Computed values

[TASK] In2B3N5 (I-4m2, No. 119), pressure: 4 GPa (remark: doubtful): orientationally averaged effective hole mass (harmonic average) = 0.525 m_0
[DFT-PBEsol] Y4Ba3O9 (R3, No. 146), (10-10) plane strained biaxially by +2%: electron band mass = 0.51 m_0